HSE predicts that Cd₄Te₇Zn₃ (Imm2, no. 44) has a calculated widest gap near the Fermi level of 1.713 eV and a calculated gap between filled and empty levels of 1.713 eV.